Simulation summary

| crystal | symmetry | theory | remark | E_mix (ref. Sn3SiGe4 and Sn3SiC4, both P3m1) [meV atom⁻¹] |
|---|---|---|---|---|
| ordered Sn1.5Si0.5GeC | P3m1 | PET-OMat-S (machine-learned potential) | doubtful: the cell and its end members may not have kept one structure | 61.48 |